HSE predicts that K<sub>3</sub>Na<sub>3</sub>Pt<sub>3</sub>SbTe<sub>5</sub> in P1 (far pair) has a minimum distance between the two antimony atoms of 4.905 Å.